First-principles data

With vdW-DF2, we obtain for CdHg<sub>3</sub>S<sub>2</sub>Te<sub>2</sub> in R3m, #160 a lowest optical phonon at the zone centre (negative if imaginary) of 14.38 cm⁻¹.